Within PET-OMat-S (machine-learned potential), rhombohedral Mo2Mn3Co (space group #166) is found to have an incompressibility of 247 GPa.